According to PET-MAD-S 1.6 (machine-learned potential), tetragonal BiVZn (I4/mmm) has a shear modulus (VRH average) of 46.19 GPa, an E_Hill of 117.6 GPa, an elastic tensor component C11 of 157.1 GPa, an elastic tensor component C12 of 81.23 GPa, an elastic tensor component C13 of 46.87 GPa and an elastic tensor component C33 of 126.4 GPa.